## MgCu2 in P63/mmc, neutral V_{Cu} defect (site 1 of 2), 36-atom simulation cell
rev-vdW-DF2 results
DOS within ~0.4 eV of E_F: 0.369 states/eV per atom

## purple plague (AuAl2), Nb_{Au} defect, sublattice concentration 1/8
LDA results
DOS within ~0.4 eV of E_F: 0.309 states/eV per atom

## Y3Au7Ga4 in P-1, Al substituting for Ga (5-fold site), 1 in 8
PBEsol results
DOS within ~0.4 eV of E_F: 0.483 states/eV per atom

## Rh5Ga2Ge in Pbam, neutral Ga_{Rh} defect (next to 4 Ga, 1 Ge and 8 Rh), 32-atom simulation cell
r²SCAN results
DOS within ~0.4 eV of E_F: 0.477 states/eV per atom